Calculated properties

Compound  Symmetry  Method  Result
monoclinic sodium silver chromium chloride NaAgCrCl6  C2  r2SCAN+U  electron occupation of the 4d subshell per silver atom 9.5; centre of gravity of the occupied Ag 4d states with respect to the top of the valence band -3.04 eV; electron occupation of the 3d subshell per chromium atom 4.4; centre of gravity of the occupied Cr 3d states with respect to the top of the valence band -2.46 eV; electron occupation of the 3p subshell per chlorine atom 5.5; centre of gravity of the occupied Cl 3p states with respect to the top of the valence band -2.25 eV
triclinic Co(SO4)F  P-1  HSE06  magnitude of the largest Co magnetic moment within atomic spheres 3.16 μ_B